rev-vdW-DF2 predicts that Ir(CF$_3$C(O)CC(CF$_3$)O)(CO)$_2$(ads) on Ir(211) (remark: some starts fell apart, so it may be short-lived) has a d(C–F) in the adsorbate of 1.35 Å.